Relaxed structures from a DFT study of an O vacancy near the interface of SiO2 on 4H-SiC(1-100)

They can include metastable forms and reference structures, such as a clean host or a free molecule. Learned potentials proposed many of the starting structures, and made any amorphous part.

A periodic cell (C80H4O68Si112, charge +1, net moment 1 μB), relaxed in r2SCAN:
264
Lattice="12.3112 0 0 0 10.0772 0 -0.1149 0.7693 25.09" pbc="T T T"
Si 7.63 5.155 0.188
Si 4.533 5.271 0.17
C 7.763 7.061 0.198
C 1.494 7.18 0.229
C 4.607 7.185 0.154
H 3.042 10.03 0.171
Si 10.756 5.14 0.347
Si 1.484 5.29 0.312
C 10.745 7.032 0.359
Si 6.167 7.768 1.049
Si 6.102 2.688 1.135
Si 3.033 2.78 1.128
C 9.161 4.539 1.132
C 6.08 4.572 1.054
Si 3.06 7.762 1.123
Si 9.193 2.695 1.225
Si 12.303 2.65 1.157
C -0.004 4.536 1.176
C 3.04 4.674 1.185
Si 9.219 7.756 1.188
Si 12.285 7.76 1.172
C 3.05 9.63 1.195
C 12.242 9.638 1.188
C 6.174 9.652 1.157
C 9.2 9.652 1.175
Si 1.505 0.195 2.038
Si 4.6 0.203 2.018
C 1.534 2.088 2.035
C 4.559 2.101 2.008
Si 7.672 0.189 2.085
Si 10.731 0.186 2.092
C 7.641 2.085 2.068
C 10.752 2.081 2.074
Si 6.118 5.218 2.873
Si 9.191 5.214 2.915
Si 12.292 5.204 2.946
Si 3.053 5.253 2.945
C 3.06 7.141 2.916
C 6.156 7.118 2.853
C 9.217 7.111 2.945
C 12.293 7.105 2.937
Si 1.521 2.711 3.817
Si 4.579 2.713 3.797
Si 7.66 2.709 3.826
Si 10.752 2.707 3.834
C 1.52 4.601 3.845
C 4.593 4.604 3.808
C 7.654 4.597 3.803
C 10.739 4.595 3.821
Si 7.673 7.739 3.806
Si 10.757 7.736 3.831
Si 1.52 7.752 3.818
Si 4.611 7.756 3.777
C 1.508 9.639 3.822
C 4.602 9.644 3.804
C 7.677 9.627 3.846
C 10.745 9.625 3.853
Si -0.022 0.19 4.721
Si 3.055 0.19 4.696
Si 6.132 0.192 4.703
Si 9.213 0.187 4.73
C -0.02 2.088 4.717
C 3.052 2.086 4.705
C 6.121 2.086 4.694
C 9.209 2.084 4.72
Si 1.516 5.234 5.615
Si 4.598 5.234 5.581
Si 7.67 5.233 5.583
Si 10.75 5.232 5.597
C 1.519 7.128 5.608
C 4.606 7.131 5.572
C 7.679 7.125 5.59
C 10.758 7.123 5.611
Si -0.025 2.715 6.487
Si 3.051 2.714 6.472
Si 6.133 2.712 6.457
Si 9.219 2.714 6.49
C -0.028 4.605 6.509
C 3.062 4.605 6.502
C 6.13 4.6 6.468
C 9.217 4.603 6.486
Si -0.021 7.751 6.502
Si 3.066 7.751 6.476
Si 6.142 7.754 6.466
Si 9.22 7.752 6.486
C -0.021 9.639 6.503
C 3.053 9.64 6.482
C 6.138 9.641 6.482
C 9.223 9.64 6.505
C 4.597 2.088 7.334
C 1.507 2.091 7.371
C 7.673 2.089 7.356
C 10.76 2.098 7.404
Si 1.514 10.272 7.378
Si 4.595 10.27 7.352
Si 7.68 10.273 7.365
Si 10.76 10.276 7.396
Si 6.136 5.237 8.231
C 6.153 7.129 8.244
Si -0.032 5.238 8.29
Si 3.067 5.236 8.283
Si 9.226 5.24 8.261
C -0.024 7.13 8.299
C 3.069 7.13 8.271
C 9.226 7.133 8.271
Si 1.499 2.711 9.137
Si 4.606 2.718 9.08
Si 7.679 2.719 9.117
C 7.672 4.606 9.099
Si 4.628 7.746 9.131
Si 7.687 7.762 9.141
C 4.6 9.63 9.128
C 7.688 9.646 9.143
Si 10.764 2.726 9.188
C 1.512 4.602 9.176
C 4.622 4.607 9.178
C 10.746 4.619 9.221
Si 1.526 7.757 9.158
Si 10.744 7.762 9.19
C 1.509 9.644 9.171
C 10.766 9.65 9.184
C 3.068 2.065 9.931
C 6.122 2.084 9.962
C 9.208 2.091 10.026
Si 3.067 10.242 10.017
Si 6.138 10.277 9.986
Si 9.224 10.285 10.044
C -0.002 2.115 10.126
Si -0.019 10.286 10.095
Si 7.675 5.253 10.835
Si 1.503 5.254 10.939
C 4.666 7.13 10.925
C 7.691 7.147 10.928
Si 4.679 5.241 10.979
Si 10.744 5.277 11.024
C 1.537 7.143 10.951
C 10.727 7.168 11.014
Si 3.057 2.716 11.619
Si 6.099 2.69 11.704
Si 9.231 2.696 11.791
C 3.081 4.601 11.796
C 9.151 4.575 11.771
Si 3.124 7.725 11.779
Si -0.014 7.784 11.829
Si 6.177 7.816 11.8
C 3.074 9.593 11.823
C 6.145 9.691 11.755
C 9.223 9.707 11.838
Si -0.008 2.777 11.938
C 6.236 4.563 11.861
Si 9.177 7.831 11.879
C -0.019 9.649 11.906
C -0.02 4.671 11.956
C 4.545 2.107 12.602
C 7.623 2.128 12.635
C 1.631 2.089 12.655
C 10.747 2.104 12.731
Si 1.558 10.258 12.707
Si 4.611 10.276 12.658
Si 7.655 10.338 12.67
Si 10.746 10.306 12.807
O 8.751 4.957 13.157
O 3.319 6.959 13.258
O -0.016 7.127 13.339
O 6.337 7.487 13.426
Si 7.218 4.456 13.492
Si 2.997 5.387 13.455
O 8.933 7.569 13.507
Si 0.109 5.529 13.644
H 10.663 2.498 13.754
O 7.331 2.853 13.892
O 2.155 2.588 13.964
Si 3.789 2.697 14.133
H 4.644 9.84 14.07
O 1.607 5.248 14.233
O 7.574 9.723 14.181
Si 7.597 8.091 14.308
O 1.646 9.836 14.268
O 10.716 9.84 14.381
O 4.109 4.464 14.464
O 6.669 5.141 14.847
O 11.411 5.135 14.835
O 4.21 2.046 15.512
Si 5.306 5.027 15.664
O 2.569 7.797 15.733
Si 1.611 9.104 15.702
O 7.488 7.774 15.879
Si 11.008 9.416 15.925
O 0.105 8.61 16.004
O 4.784 6.45 16.107
O 10.993 3.119 16.429
Si 11.361 4.697 16.394
O 9.807 8.58 16.586
Si 3.812 7.571 16.738
O 5.395 3.888 16.804
O 2.211 10.156 16.802
O 11.259 0.622 16.859
Si 4.186 2.79 16.96
O 4.532 9.023 16.989
O 2.924 3.769 17.127
O 0.494 4.898 17.132
O 10.22 5.477 17.212
Si 8.341 8.241 17.204
Si 11.593 2.039 17.477
O 0.86 2.36 17.688
Si 3.556 10.132 17.726
Si 1.488 3.844 17.868
Si 8.718 5.335 17.856
O 4.224 1.531 17.96
O 7.665 9.528 17.97
O 8.366 6.926 18.193
O 3.254 7.067 18.166
O 10.97 2.222 18.942
O 8.701 4.216 19.061
O 3.207 9.54 19.185
O 1.767 4.231 19.401
Si 3.326 7.95 19.54
Si 7.961 10.11 19.496
O 9.542 9.703 19.572
O 7.818 1.686 19.789
O 4.791 7.681 20.136
Si 8.468 3.161 20.311
O 11.669 8.121 20.33
O 2.053 7.553 20.416
Si 11.218 2.151 20.546
O 6.975 9.232 20.481
Si 10.635 9.333 20.709
Si 1.164 4.293 20.907
O 11.487 10.691 20.984
O 9.823 2.742 21.103
O 0.132 3.058 21.07
O 0.368 5.704 21.062
Si 0.588 7.312 21.058
Si 6.075 7.987 21.073
O 6.899 6.604 21.244
O 7.738 4.129 21.429
O 9.65 8.951 21.923
O 2.412 4.107 21.955
Si 7.785 5.594 22.163
O 9.219 6.396 22.334
O 5.454 8.286 22.524
O 0.623 7.89 22.553
Si 9.357 7.865 23.053
O 2.931 8.962 23.106
Si 2.739 4.492 23.496
Si 1.401 8.785 23.633
Si 4.467 8.913 23.612
O 7.316 5.431 23.721
O 0.761 10.298 23.671
O 4.981 10.472 23.724
O 4.091 5.404 23.751
O 7.652 0.895 23.855
O 10.498 0.868 23.881
O 1.457 5.413 23.904
O 7.983 8.223 23.89
H 10.697 5.483 24.03
O 10.638 8.11 24.027
Si 6.175 1.108 24.549
Si 11.986 1.037 24.558
Si 9.075 1.204 24.595
O 2.858 3.249 24.574
O 5.958 2.717 24.746
O -0.088 2.655 24.766
O 9.086 2.826 24.814

A periodic cell (C80H4O68Si112, charge +1, net moment 1 μB), relaxed in r2SCAN:
264
Lattice="12.3112 0 0 0 10.0772 0 -0.1149 0.7693 25.09" pbc="T T T"
Si 7.622 5.155 0.184
Si 4.524 5.274 0.166
C 7.754 7.061 0.196
C 1.488 7.184 0.231
C 4.6 7.188 0.153
H 3.036 10.031 0.171
Si 10.747 5.142 0.344
Si 1.476 5.293 0.309
C 10.738 7.034 0.355
C 6.073 4.572 1.046
Si 6.095 2.688 1.134
Si 3.025 2.781 1.12
C 9.153 4.539 1.125
Si 3.053 7.763 1.128
Si 6.16 7.769 1.052
Si 9.185 2.695 1.224
Si 12.294 2.651 1.157
C 12.298 4.537 1.17
C 3.032 4.675 1.178
Si 9.211 7.755 1.188
Si 12.278 7.761 1.172
C 3.043 9.631 1.194
C 12.234 9.64 1.186
C 6.167 9.652 1.156
C 9.192 9.651 1.175
Si 1.499 0.196 2.038
Si 4.593 0.203 2.02
C 1.527 2.088 2.029
C 4.551 2.101 2.002
Si 7.665 0.189 2.087
Si 10.724 0.186 2.093
C 7.633 2.085 2.066
C 10.743 2.081 2.071
Si 6.111 5.217 2.872
Si 9.182 5.213 2.913
Si 12.283 5.203 2.945
Si 3.046 5.252 2.943
C 3.054 7.14 2.915
C 6.149 7.117 2.85
C 9.208 7.109 2.941
C 12.285 7.104 2.934
Si 1.514 2.709 3.815
Si 4.572 2.712 3.797
Si 7.653 2.707 3.828
Si 10.743 2.705 3.834
C 1.513 4.599 3.839
C 4.587 4.602 3.803
C 7.646 4.595 3.8
C 10.729 4.593 3.815
Si 1.513 7.75 3.818
Si 7.666 7.737 3.807
Si 10.749 7.734 3.83
Si 4.604 7.754 3.779
C 1.501 9.638 3.819
C 4.596 9.643 3.803
C 7.67 9.625 3.845
C 10.738 9.623 3.851
Si 3.049 0.187 4.697
Si 6.125 0.19 4.706
Si 9.205 0.185 4.732
Si 12.282 0.188 4.72
C 3.046 2.084 4.702
C 6.113 2.083 4.693
C 9.202 2.082 4.719
C 12.284 2.085 4.713
Si 1.509 5.23 5.614
Si 4.592 5.231 5.581
Si 7.662 5.229 5.584
Si 10.74 5.229 5.595
C 1.514 7.125 5.604
C 4.6 7.127 5.57
C 7.671 7.121 5.587
C 10.749 7.119 5.606
Si 3.045 2.71 6.474
Si 6.126 2.708 6.461
Si 9.212 2.71 6.493
Si 12.28 2.711 6.487
C 3.056 4.6 6.497
C 6.123 4.596 6.468
C 9.207 4.599 6.485
C 12.272 4.601 6.5
Si -0.028 7.747 6.498
Si 3.06 7.747 6.477
Si 6.136 7.75 6.468
Si 9.211 7.748 6.486
C -0.028 9.635 6.499
C 3.049 9.636 6.481
C 6.133 9.637 6.482
C 9.215 9.636 6.505
C 4.591 2.084 7.336
C 1.5 2.085 7.367
C 7.666 2.086 7.36
C 10.754 2.093 7.404
Si 1.509 10.268 7.377
Si 4.591 10.265 7.355
Si 7.674 10.269 7.371
Si 10.754 10.271 7.396
Si 6.128 5.23 8.236
C 6.147 7.123 8.243
Si 3.06 5.229 8.282
Si 9.214 5.234 8.264
Si 12.269 5.232 8.281
C -0.031 7.125 8.288
C 3.065 7.124 8.269
C 9.217 7.127 8.268
Si 1.494 2.704 9.137
Si 4.599 2.711 9.088
Si 7.67 2.713 9.127
C 7.661 4.601 9.108
Si 4.623 7.739 9.136
Si 7.68 7.755 9.143
C 4.599 9.624 9.128
C 7.684 9.641 9.15
Si 10.759 2.72 9.193
C 1.498 4.595 9.157
C 4.616 4.6 9.178
C 10.735 4.611 9.215
Si 1.519 7.75 9.153
Si 10.738 7.755 9.18
C 1.506 9.637 9.164
C 10.762 9.644 9.181
C 3.059 2.057 9.933
C 6.117 2.08 9.974
C 9.203 2.086 10.032
Si 3.064 10.236 10.015
Si 6.132 10.271 9.998
Si 9.222 10.28 10.048
C -0.006 2.106 10.127
Si -0.019 10.279 10.092
Si 1.495 5.243 10.92
Si 7.661 5.244 10.851
C 1.526 7.135 10.937
C 4.663 7.121 10.927
C 7.687 7.141 10.931
Si 4.655 5.23 10.988
Si 10.733 5.265 11.017
C 10.723 7.158 10.995
Si 3.049 2.708 11.63
Si 6.081 2.686 11.725
Si 9.225 2.688 11.802
C 3.046 4.597 11.762
C 9.14 4.567 11.782
Si 3.114 7.711 11.778
Si -0.02 7.774 11.813
Si 6.171 7.804 11.809
C 3.079 9.582 11.809
C 6.141 9.68 11.77
C 9.226 9.699 11.844
Si -0.002 2.76 11.948
C 6.223 4.564 11.889
C -0.032 4.656 11.933
Si 9.184 7.823 11.859
C -0.014 9.637 11.899
C 4.535 2.104 12.613
C 7.616 2.122 12.648
C 1.634 2.064 12.684
C 10.745 2.088 12.739
Si 1.573 10.236 12.701
Si 4.598 10.286 12.665
Si 7.654 10.332 12.672
Si 10.763 10.288 12.809
O 8.737 4.937 13.169
O 3.283 6.945 13.24
O -0.057 7.115 13.321
O 6.366 7.461 13.44
Si 7.201 4.444 13.533
Si 2.999 5.355 13.458
O 8.971 7.552 13.493
Si 0.098 5.517 13.605
H 10.667 2.482 13.762
O 7.329 2.837 13.914
O 2.167 2.528 13.993
Si 3.808 2.808 14.143
H 4.631 9.834 14.074
O 1.573 5.249 14.211
O 1.701 9.737 14.24
O 7.601 9.706 14.187
O 4.045 4.45 14.346
Si 7.639 8.078 14.281
O 10.792 9.797 14.389
O 11.375 5.1 14.782
O 6.816 5.103 14.974
O 4.312 2.186 15.531
O 2.806 7.769 15.731
Si 1.747 9.013 15.672
O 7.596 7.756 15.869
Si 11.158 9.351 15.907
O 0.232 8.497 15.98
Si 11.319 4.612 16.309
O 11.044 3.021 16.356
Si 6.07 5.212 16.37
O 5.112 6.482 16.463
O 9.928 8.566 16.62
O 11.461 0.544 16.849
Si 3.978 7.592 16.836
O 2.278 10.111 16.762
Si 4.23 2.898 16.976
O 10.006 5.306 17.008
O 2.979 3.912 17.128
O 5.556 3.877 17.101
O 0.388 4.897 17.141
O 4.63 9.076 17.104
Si 8.43 8.297 17.168
Si 11.718 1.994 17.42
O 0.964 2.397 17.624
Si 3.579 10.187 17.74
Si 1.515 3.914 17.825
Si 8.677 5.398 17.885
O 7.718 9.55 17.935
O 4.174 1.613 17.962
O 8.402 6.963 18.188
O 3.244 7.13 18.201
O 11.056 2.202 18.87
O 8.514 4.21 18.944
O 3.186 9.614 19.204
O 1.751 4.298 19.369
Si 7.96 10.12 19.48
Si 3.3 8.027 19.561
O 9.54 9.734 19.576
O 7.787 1.698 19.767
O 4.766 7.74 20.155
Si 8.412 3.171 20.27
O 11.652 8.161 20.342
O 2.03 7.617 20.434
O 6.97 9.242 20.448
Si 11.236 2.188 20.481
Si 10.624 9.373 20.728
Si 1.163 4.337 20.881
O 11.455 0.666 20.993
O 9.83 2.834 20.957
O 0.133 3.096 21.029
O 0.354 5.741 21.046
Si 0.572 7.349 21.069
Si 6.06 8.016 21.077
O 6.88 6.622 21.22
O 7.729 4.163 21.382
O 2.404 4.141 21.934
O 9.629 8.983 21.928
Si 7.771 5.623 22.152
O 9.204 6.424 22.3
O 5.469 8.31 22.536
O 0.601 7.905 22.568
Si 9.345 7.883 23.052
O 2.927 8.959 23.101
Si 2.729 4.505 23.486
Si 1.398 8.793 23.642
Si 4.46 8.922 23.62
O 4.083 5.415 23.741
O 7.315 5.439 23.705
O 0.759 10.307 23.671
O 4.968 10.483 23.727
O 7.644 0.895 23.851
O 10.489 0.872 23.878
O 1.447 5.425 23.896
O 7.97 8.223 23.885
H 10.683 5.492 24.022
O 10.626 8.115 24.022
Si 11.978 1.041 24.56
Si 6.168 1.111 24.552
Si 9.067 1.204 24.599
O 2.848 3.259 24.559
O 5.955 2.721 24.742
O -0.098 2.66 24.762
O 9.076 2.826 24.81

A periodic cell (C80H4O68Si112), relaxed in r2SCAN:
264
Lattice="12.3112 0 0 0 10.0772 0 -0.1149 0.7693 25.09" pbc="T T T"
C 4.609 7.183 0.15
Si 7.629 5.152 0.168
Si 4.531 5.268 0.161
C 7.764 7.061 0.195
C 1.496 7.179 0.231
H 3.043 10.028 0.171
Si 10.759 5.14 0.343
Si 1.485 5.289 0.311
C 10.747 7.033 0.36
Si 6.17 7.765 1.045
Si 6.102 2.689 1.133
Si 3.034 2.781 1.124
C 9.162 4.54 1.129
C 6.08 4.572 1.051
Si 3.062 7.76 1.118
Si 9.194 2.697 1.223
Si 12.304 2.651 1.158
C -0.003 4.537 1.181
C 3.041 4.673 1.185
Si 9.219 7.754 1.187
Si 12.287 7.759 1.17
C 3.051 9.629 1.195
C 12.243 9.638 1.188
C 6.174 9.65 1.157
C 9.201 9.652 1.175
Si 1.506 0.195 2.036
Si 4.602 0.202 2.016
C 1.536 2.087 2.036
C 4.559 2.101 2.008
Si 7.673 0.188 2.081
Si 10.732 0.185 2.089
C 7.641 2.085 2.067
C 10.752 2.081 2.075
Si 6.119 5.218 2.868
Si 9.191 5.214 2.91
Si 12.293 5.204 2.946
Si 3.055 5.253 2.943
C 3.062 7.141 2.916
C 6.157 7.117 2.853
C 9.218 7.111 2.946
C 12.295 7.105 2.939
Si 1.522 2.711 3.816
Si 4.58 2.713 3.796
Si 7.661 2.709 3.824
Si 10.752 2.707 3.833
C 1.522 4.601 3.846
C 4.595 4.604 3.808
C 7.655 4.597 3.802
C 10.739 4.595 3.821
Si 7.674 7.738 3.804
Si 10.758 7.736 3.83
Si 1.522 7.751 3.817
Si 4.612 7.755 3.776
C 1.509 9.639 3.821
C 4.604 9.644 3.804
C 7.678 9.627 3.845
C 10.746 9.625 3.853
Si -0.021 0.19 4.72
Si 3.056 0.19 4.695
Si 6.133 0.192 4.702
Si 9.213 0.186 4.729
C -0.019 2.088 4.717
C 3.053 2.086 4.705
C 6.122 2.086 4.693
C 9.21 2.084 4.72
Si 1.518 5.234 5.616
Si 4.599 5.234 5.58
Si 7.671 5.232 5.582
Si 10.751 5.232 5.597
C 1.521 7.128 5.608
C 4.607 7.131 5.571
C 7.679 7.125 5.59
C 10.76 7.123 5.611
Si -0.023 2.715 6.488
Si 3.053 2.714 6.473
Si 6.135 2.712 6.457
Si 9.22 2.714 6.49
C -0.027 4.605 6.509
C 3.064 4.605 6.503
C 6.131 4.6 6.468
C 9.217 4.603 6.486
Si -0.019 7.751 6.503
Si 3.067 7.751 6.477
Si 6.143 7.753 6.466
Si 9.221 7.752 6.487
C -0.02 9.639 6.503
C 3.054 9.64 6.482
C 6.139 9.641 6.481
C 9.224 9.64 6.505
C 4.598 2.088 7.334
C 1.509 2.091 7.372
C 7.674 2.089 7.356
C 10.761 2.098 7.403
Si 1.516 10.272 7.38
Si 4.596 10.27 7.353
Si 7.681 10.273 7.366
Si 10.761 10.275 7.397
Si 6.138 5.237 8.232
C 6.154 7.129 8.242
Si -0.031 5.238 8.291
Si 3.069 5.236 8.285
Si 9.227 5.24 8.263
C -0.022 7.131 8.299
C 3.071 7.13 8.27
C 9.227 7.133 8.27
Si 1.5 2.711 9.139
Si 4.608 2.718 9.082
Si 7.68 2.719 9.12
C 7.672 4.606 9.1
Si 4.629 7.746 9.133
Si 7.689 7.761 9.142
C 4.601 9.63 9.128
C 7.689 9.646 9.142
Si 10.766 2.726 9.19
C 1.514 4.602 9.176
C 4.623 4.607 9.179
C 10.747 4.619 9.221
Si 1.528 7.756 9.16
Si 10.745 7.761 9.193
C 1.511 9.644 9.171
C 10.768 9.65 9.182
C 3.07 2.066 9.932
C 6.123 2.085 9.963
C 9.209 2.091 10.025
Si 3.068 10.243 10.021
Si 6.138 10.277 9.988
Si 9.225 10.285 10.046
C -0.001 2.114 10.125
Si -0.018 10.285 10.098
Si 7.675 5.253 10.839
Si 1.504 5.253 10.943
C 1.539 7.143 10.949
C 4.668 7.131 10.923
C 7.693 7.148 10.925
Si 4.681 5.241 10.984
Si 10.747 5.276 11.028
C 10.729 7.168 11.013
Si 3.059 2.717 11.624
Si 6.101 2.692 11.709
Si 9.233 2.696 11.795
C 3.082 4.603 11.796
C 9.151 4.575 11.772
Si 3.126 7.726 11.781
Si -0.013 7.782 11.833
Si 6.18 7.816 11.804
C 3.075 9.594 11.825
C 6.145 9.692 11.753
C 9.224 9.708 11.833
Si -0.007 2.778 11.941
C 6.238 4.564 11.865
Si 9.177 7.832 11.881
C -0.017 9.648 11.905
C -0.017 4.671 11.954
C 4.545 2.109 12.607
C 7.625 2.126 12.633
C 1.632 2.09 12.655
C 10.749 2.103 12.731
Si 1.558 10.258 12.715
Si 4.613 10.278 12.661
Si 7.658 10.334 12.671
Si 10.746 10.304 12.813
O 8.751 4.955 13.155
O 3.322 6.96 13.254
O -0.012 7.122 13.335
O 6.342 7.483 13.421
Si 7.222 4.455 13.508
Si 2.998 5.389 13.462
O 8.932 7.568 13.5
Si 0.1 5.523 13.658
H 10.669 2.498 13.755
O 7.331 2.848 13.889
O 2.156 2.594 13.959
Si 3.79 2.707 14.141
H 4.648 9.839 14.071
O 1.607 5.251 14.231
O 7.574 9.718 14.174
Si 7.6 8.084 14.323
O 1.649 9.838 14.272
O 10.714 9.831 14.374
O 4.111 4.468 14.461
O 11.393 5.112 14.815
O 6.67 5.13 14.861
O 4.199 2.058 15.523
Si 5.309 5.037 15.684
O 2.565 7.798 15.727
Si 1.593 9.095 15.708
O 7.467 7.762 15.875
Si 10.989 9.396 15.929
O 0.091 8.587 15.98
O 4.776 6.465 16.09
O 10.997 3.094 16.383
Si 11.273 4.701 16.399
O 9.784 8.568 16.561
Si 3.809 7.583 16.735
O 11.278 0.602 16.845
O 5.371 3.899 16.819
O 2.183 10.142 16.816
Si 4.154 2.812 16.972
O 4.516 9.042 16.979
O 2.893 3.797 17.115
O 0.438 4.896 17.119
O 10.093 5.451 17.127
Si 8.334 8.171 17.231
Si 11.585 2.035 17.449
O 0.856 2.359 17.664
Si 3.535 10.138 17.732
Si 1.443 3.859 17.849
O 7.659 9.509 17.946
O 4.176 1.548 17.966
O 8.347 6.906 18.209
O 3.256 7.074 18.161
Si 9.484 5.668 18.745
O 10.977 2.201 18.918
O 8.568 4.137 18.939
O 3.216 9.537 19.193
O 1.738 4.233 19.389
Si 3.332 7.945 19.544
Si 7.952 10.095 19.465
O 9.538 9.692 19.56
O 7.783 1.646 19.781
O 4.791 7.661 20.142
Si 8.432 3.168 20.224
O 11.709 8.168 20.332
O 2.063 7.55 20.425
Si 11.18 2.162 20.524
O 6.976 9.212 20.47
Si 10.629 9.34 20.695
Si 1.135 4.29 20.895
O 11.459 10.708 20.991
O 9.779 2.732 21.059
O 0.101 3.062 21.067
O 0.386 5.713 21.094
Si 0.588 7.317 21.053
Si 6.09 7.973 21.061
O 6.91 6.6 21.268
O 7.736 4.112 21.425
O 9.655 8.94 21.92
O 2.391 4.089 21.951
Si 7.802 5.566 22.148
O 9.221 6.379 22.403
O 5.457 8.287 22.515
O 0.63 7.883 22.56
Si 9.357 7.866 23.053
O 2.934 8.967 23.112
Si 2.726 4.483 23.482
Si 1.402 8.784 23.628
Si 4.473 8.91 23.6
O 4.079 5.399 23.748
O 7.303 5.414 23.717
O 0.768 10.3 23.678
O 4.98 10.472 23.727
O 7.651 0.9 23.857
O 10.5 0.869 23.884
O 1.45 5.405 23.91
O 7.989 8.251 23.901
H 10.716 5.474 24.031
O 10.639 8.12 24.034
Si 6.175 1.108 24.545
Si 11.988 1.037 24.554
Si 9.076 1.205 24.59
O 2.855 3.247 24.574
O 5.953 2.716 24.749
O -0.086 2.656 24.77
O 9.09 2.826 24.816
